Simulation summary

The N_i–Ti_Hf center in monoclinic HfO2 (charge +2, C1 symmetry, atom: the defect's N, with 2 O, 3 Hf and 1 Ti as neighbours) was studied in r²SCAN, where its single-atom (Einstein) wavenumber (stiffest axis, with all other atoms held) equals 901 cm-1, its single-atom (Einstein) wavenumber (middle axis, with all other atoms held) equals 763 cm-1 and its single-atom (Einstein) wavenumber (softest axis, with all other atoms held) equals 298 cm-1.
An O atom (bonded to 2 In and 1 Ga; 3.55 Å from the defect) at an O vacancy holding two H (charge +2; as one H on metal and a hydroxyl; the missing O was bonded to 2 In and 2 Ga; nearest metals Ga at 2.0 Å, In at 2.3 Å, Ga at 2.3 Å, In at 3.0 Å and In at 3.3 Å) in amorphous In-Ga oxide (In:Ga = 1:1) was studied in LAK on r²SCAN geometries (remark: such values missed their lab check; a learned potential made the glass), where its quadrupole coupling C_Q of ¹⁷O equals 5.83 MHz.
The P_N–Mn_Ga center in alpha-GaN (charge 0, spin 2, about C3v symmetry, nucleus: Ga with 4 N at 1.94 to 2.01 Å, 4.65 Å from the atom with the most spin) was studied in r²SCAN on HSE06 geometries, where its quadrupole coupling eQVzz/h of ⁶⁹Ga equals 12.2 MHz and its net spin on the atom (in its Voronoi cell) equals 0.001 electrons.
Within PBEsol, the band of the Si-O stretch of OH bonded to Mo and Si (mixed with the bend of OH bonded to Si; motion of the slab's own bonds; 2 modes per cell) at the reacting site after the step Mo(CO)6 → Mo(CO)5* + CO on α-cristobalite SiO2(101) with a single-silanol density of 4.9 nm⁻² (1.6 nm² cell) (remark: not checked against measurements; the product may have lower forms) is found to have an infrared intensity (per cell, field normal to the surface) of 130 km/mol.
H2* → 2 H* on Ir(211) with 2.2 nm⁻² of preadsorbed hexafluoroacetylacetonate (1.82 nm² cell, hfac: hexafluoroacetylacetonate) was studied in rev-vdW-DF2 (remark: this method missed its lab check on clean surfaces' barriers; the saddle is mainly another motion than the bond's breaking), where its reverse activation barrier from the separately adsorbed products equals 0.91 eV.
the reaction Rh(acac)(cod)* → Rh(cyclo[CH2CH2CHCHCH2CHCHCH])(acac)* + H* on Rh(211) precovered with 5.6 Al per nm² (1.78 nm² cell, acac: acetylacetonate, cod: 1,5-cyclooctadiene) was studied in harmonic transition-state theory on r²SCAN+rVV10//rev-vdW-DF2 (remark: the same calculation in rev-vdW-DF2 missed its lab check on clean surfaces' barriers; the slab's lower magnetic state isn't used; may be too fast, as any rise to the separated fragments isn't counted), where its log10 of the reaction probability per collision from the gas (300 °C) equals 0.0.
Within r²SCAN ΔSCF on r²SCAN+rVV10 geometries, a surface Ta atom (bonded to H and 10 Ta, and to C and Ga of the adsorbate; 0.1 Å above the adsorbate-free surface's top heavy atom) beside reacted GaEt3 (split into C2H5Ga (on Ta), C2H5 (on Ta), C2H4 (on Ta) and H (on Ta)) on clean Ta(110) surface (coverage 0.81 per nm²) (remark: its lab check passed, but had no case like this; other products may be lower) is found to have a core-level Ta 4f7/2 binding energy (from the Fermi level, calibrated to one measured line) of 22.10 eV, a core-level Ta 4f7/2 binding-energy shift (relative to the substrate's own line) of 0.54 eV, an initial-state part of the Ta 4f7/2 shift (relative to the substrate's own line) of 0.51 eV and a final-state (screening) part of the Ta 4f7/2 shift (relative to the substrate's own line) of 0.03 eV.
Within LC-ωPBE, a Si dangling bond (backed by two O and one Si) near the interface of SiO2 on Si(111) (1.4 Å into the amorphous SiO2 from interface 1, total charge 0, reaction: Si• + HCl → Si-Cl + H) (remark: one path at one site in one model; the released atom ends up bonded, not free; an end point may not be fully relaxed; the path dips below its start; not checked against measurements) is found to have an energy of the initial state relative to the neutral dangling bond alone and HCl in the gas of 0.60 eV.
Within HSE06 on r²SCAN geometries, an O atom (bonded to 2 Ga and 1 Zn; 3.21 Å from the defect) at an O vacancy holding one H (charge -1; as H on metal; the missing O was bonded to 2 Ga and 1 Zn; nearest metals Ga at 1.8 Å, Ga at 1.8 Å, Zn at 2.4 Å, Zn at 3.0 Å and Zn at 3.3 Å) in amorphous Ga-Zn-O with Ga:Zn = 1:1 (remark: such values missed their lab check; a learned potential made the glass; metals trap two of the electrons) is found to have a quadrupole coupling C_Q of ¹⁷O of -3.35 MHz.
Within ωB97M-V/SMD//B3LYP-D4, wet-etch cleavage of the Si-C bond of SiF3-CH2F by HF in water (cluster stand-in for an as-deposited or plasma-exposed low-k film) (3 further explicit waters, etchant at 1 mol/L, associative path) (remark: this method missed its lab check; the change with temperature is unreliable) is found to have a Gibbs energy barrier at 80 °C (largest rise from the reactants or any minimum reached first, even off the path) of 129.4 kJ/mol and a log10 of the Eyring rate per bond in s⁻¹ (80 °C, 1 mol/L of etchant) of -6.3.
The adsorbed product of the step Ge-H* + SiH2(NEt2)2 → Ge-SiH2(NEt2)* + HNEt2 on H-covered Ge(100)-p(2×1) with all dimers doubly occupied (one H per dimer Ge) (coverage 0.78 per nm²) was studied in r²SCAN on r²SCAN+rVV10 geometries (remark: the product may have lower forms), where its shift of the vacuum level by the adsorbate (relative to the adsorbate-free surface) equals -0.36 eV.
Within PBEsol, a single Y adatom on monolayer MoTe2 (remark: the same calculation in r2SCAN+rVV10 missed its lab check on barriers; a closer site of lower spin may have been missed) is found to have a hopping diffusion barrier in the easiest direction of 0.492 eV.
Within r²SCAN, Au on In's site in bixbyite In2O3 (Ia-3) (on the In site with 6 O neighbours at a mean 2.18 Å, net spin 1 μB at charge +1 and 0 μB at charge 0, in a metastable form at charge 0) (remark: one charge is never the lowest (negative U); the host also self-traps holes; such energies were too low in their lab check) is found to have a vertical emission energy if radiative (hole capture at charge 0) of 0.20 eV.
Within r²SCAN, the N_O–Mg_Zr center in monoclinic ZrO2 (P21/c, No. 14) (charge +2, at a 3-fold site of O, C1 symmetry, atom: the defect's N, with 2 O, 1 Mg and 1 Zr as neighbours) is found to have a single-atom (Einstein) wavenumber (stiffest axis, with all other atoms held) of 909 cm-1, a single-atom (Einstein) wavenumber (middle axis, with all other atoms held) of 703 cm-1 and a single-atom (Einstein) wavenumber (softest axis, with all other atoms held) of 372 cm-1.
Within PBEsol on HSE06 geometries, the Mn_i–Ga_Si center in Si-I (charge 0, spin 2, about Cs symmetry, nucleus: Ga with 4 Si at 2.34 to 2.47 Å and 1 Mn at 2.49 Å, part of the defect, 2.49 Å from the atom with the most spin) (remark: the isotropic part lacks core polarization) is found to have an isotropic ⁶⁹Ga hyperfine coupling a of -12.5 MHz and an axial ⁶⁹Ga hyperfine coupling b (A∥ = a + 2b) of -3.70 MHz.
conversion of one WF6(g) with 3 HCOOH(g) to W(s), releasing 3 CO2(g) and 6 HF(g) was studied in RPBE//rev-vdW-DF2 (remark: this method missed its lab check, putting depositions too far uphill), where its electronic reaction energy equals 2.13 eV, its reaction free energy with each gas at 1 bar (200 °C) equals -1.22 eV, its reaction free energy with each gas at 1 bar (300 °C) equals -1.87 eV and its reaction free energy with each gas at 1 bar (400 °C) equals -2.53 eV.
Within HSE06 on r²SCAN geometries, an O atom (bonded to 1 In and 2 Ga; 2.44 Å from the defect) at interstitial H (charge -1; as a hydroxyl; nearest metals Ga at 2.3 Å, Ga at 2.5 Å, Ga at 2.5 Å, Ga at 2.6 Å and Ga at 2.7 Å) in non-crystalline In–Ga–Zn oxide with [In]:[Ga]:[Zn] = 1:4:1 (remark: such values missed their lab check; a learned potential made the glass; it may ionize in a larger cell; metals trap two of the electrons, and in HSE06 such forms are almost never as stable as charge +1) is found to have a quadrupole coupling C_Q of ¹⁷O of 5.23 MHz.
a ferroelectric o-phase (Pca21) HfO2 (001) layer between two grounded Mo (110) contacts (8 cation planes thick, bcc Mo strained to fit the film, abrupt single-domain model, polarization counted from cubic fluorite, with 1 O removed for each outermost cation at its top interface) was studied in RPBE on r²SCAN+rVV10 geometries (remark: not checked against measurements), where its difference between the polarities in the two interfaces' mean electron barrier (polarized up minus down) equals -0.79 eV.
Within harmonic transition-state theory on optB88-vdW//rev-vdW-DF2, the reaction Rh(CO)2* → Rh(CO)* + CO* on Al/Rh-terminated RhAl(110) precovered with 11.9 Al per nm² (1.01 nm² cell) (remark: the same calculation in rev-vdW-DF2 missed its lab check on clean surfaces' barriers; the surface itself rearranges; the barrier may be too high, as the path starts above the reactants' lowest state) is found to have a log10 of the backward rate constant in s⁻¹ (300 °C, per site at unit coverages) of 4.0.
Within LAK on r²SCAN geometries, an O atom (neighbours Ga at 1.78 Å (which has 3 O), Ga at 1.88 Å (5 O), Ga at 2.01 Å (5 O); 2.45 Å from the defect) at an O vacancy holding one H (charge +1; as H on metal; the missing O was bonded to 2 Ga; nearest metals Ga at 1.8 Å, Ga at 2.0 Å, Ga at 2.7 Å, In at 3.3 Å and In at 3.6 Å) in amorphous In-Ga oxide (In:Ga = 1:2) (remark: such values missed their lab check; a learned potential made the glass) is found to have a quadrupole coupling C_Q of ¹⁷O of 3.96 MHz and a field-gradient asymmetry η of 0.62.
Within ωB97X-D3(BJ), the transition state of the gas-phase ligand exchange Ni(dmap)2 + AlH3 → NiH(dmap) + AlH2(dmap) (singlet path; dmap: 1-dimethylamino-2-propoxide) (remark: spin-contaminated) is found to have a Al-O distance (forming bond) of 1.83 Å and a Al-O Mayer bond order (forming bond) of 0.67.
Ta-doped Zn2SnO4 (P4122), 25% Ta_Sn, 3.1×10²¹ cm⁻³ (periodic array of neutral dopants, at the undoped r2SCAN lattice, no spin-orbit coupling) was studied in r²SCAN (remark: not checked against measurements; one dopant per cell can't show mixed charge states), where its number of free electrons per dopant equals 1.
Within r²SCAN on HSE06 geometries, Cl on O's site next to Mg on Al's site in alpha-Al2O3 (R-3c) (charge +1, spin 1/2, about C1 symmetry, nucleus: O with 4 Al at 1.89 to 2.08 Å, 2.37 Å from the atom with the most spin) (remark: this charge is never the stable one) is found to have a quadrupole coupling eQVzz/h of ¹⁷O of -2.55 MHz and a net spin on the atom (in its Voronoi cell) of 0.256 electrons.
An O atom (bonded to 2 In and 2 Ga; 3.66 Å from the defect) at interstitial H (charge -1; as a hydroxyl; nearest metals Zn at 2.4 Å, Ga at 2.5 Å, Ga at 2.5 Å, Ga at 2.6 Å and Zn at 3.3 Å) in amorphous In-Ga-Zn oxide (In:Ga:Zn = 2:1:3) was studied in HSE06 on r²SCAN geometries (remark: such values missed their lab check; a learned potential made the glass; metals trap two of the electrons, and in HSE06 such forms are almost never as stable as charge +1; includes a lasting rearrangement of the glass), where its quadrupole coupling C_Q of ¹⁷O equals 4.12 MHz.
Within rev-vdW-DF2, SiClI2* → SiI2* + Cl* on the Ni/Si-terminated NiSi(010) surface (lattice parameters b < a < c) (remark: this method missed its lab check) is found to have an activation barrier from the adsorbed reactant of 0.39 eV.
Within HSE06 on r²SCAN geometries, a Zn atom (bonded to 4 O at 1.93 to 2.12 Å) in amorphous Ga-Zn-O with Ga:Zn = 1:5 (defect-free, quenched sample 4) (remark: such values missed their lab check; a learned potential made the glass) is found to have a quadrupole coupling C_Q of ⁶⁷Zn of 19.1 MHz.
The Zn_Al–C_N center in wurtzite AlN (charge -1, spin 1/2, about C3v symmetry, nucleus: C with 3 Al at 1.91 Å and 1 Zn at 2.12 Å, part of the defect and with the most spin) was studied in r²SCAN on HSE06 geometries, where its net spin on the atom (in its Voronoi cell) equals 0.579 electrons.
Mo–O bond cleavage in MoO2(OH)-OMoO2OH (MoO3 cluster model) by HO2⁻ in aqueous solution with the anion's O–O bond left intact (3 further explicit waters, etchant at 1 mol/L, a path on which the metal first binds the new group) was studied in r²SCAN-D4/SMD//B3LYP-D4 (remark: this method missed its lab check; the metal has fewer neighbors than in many solids, so may react far more easily than its film; the metal may hold too few waters; ωB97M-V's barriers on metals are below measured ones; forms with a further bridge, which can be much lower, were left out), where its Gibbs energy barrier at 25 °C (largest rise from the reactants or any minimum reached first) equals 62.7 kJ/mol and its log10 of the Eyring rate per bond in s⁻¹ (25 °C, 1 mol/L of etchant) equals 1.8.
Within r²SCAN ΔSCF on r²SCAN+rVV10 geometries, a C atom (bonded to 3 H and C) of intact adsorbed Pt(MeCp)Me3 on amorphous InGaZnO4 with 6.9 OH per nm² (coverage 0.86 per nm²) (remark: its lab check passed, but had no case like this; one small patch, and a learned potential made the glass; the surface is metastable, as it has a lower form; partly dissociated, with a bond stretched by over 18%; a bond of the surface opens) is found to have a core-level C 1s binding energy (from the vacuum level of the adsorbate-free surface, calibrated to one measured line) of 289.71 eV.
An H atom (of a hydroxyl; nearest O at 0.969 and 2.59 Å; its O has Zn at 2.09 Å (which has 5 O), In at 2.20 Å (6 O), In at 2.29 Å (5 O)) at interstitial H (charge -1; as a hydroxyl; nearest metals Zn at 2.5 Å, In at 2.6 Å, In at 2.8 Å, In at 2.9 Å and In at 3.3 Å) in non-crystalline In–Ga–Zn oxide with [In]:[Ga]:[Zn] = 10:1:1 was studied in HSE06 on r²SCAN geometries (remark: such values missed their lab check, which had only other elements; a learned potential made the glass; it may ionize in a larger cell; metals trap two of the electrons, and in HSE06 such forms are almost never as stable as charge +1), where its quadrupole coupling C_Q of ²H equals 0.293 MHz and its field-gradient asymmetry η equals 0.03.
Within RPBE//rev-vdW-DF2, the reaction AlH2(Me-amd)* → AlH2* + Me-amd* on Al-terminated NiAl(100) (Me-amd: N,N'-dimethylacetamidinate) (remark: this method puts whole depositions too far uphill) is found to have a reaction energy (each species adsorbed separately) of -0.06 eV.
the elementary step Si3H8* → SiH3SiH2* + SiH3* over the Si termination of NbSi2(10-12) in the presence of preadsorbed niobium (16.9 atoms/nm²) (1.53 nm² cell) was studied in rev-vdW-DF2 (remark: this method missed its lab check on clean surfaces' barriers; the surface itself rearranges; the layer rearranges into a lower form than its reference; an adsorbed state may be short-lived; the layer is metastable; only an estimate, as no saddle converged; a reactant or product has no intact minimum), where its reverse activation barrier from the separately adsorbed products equals 2.71 eV.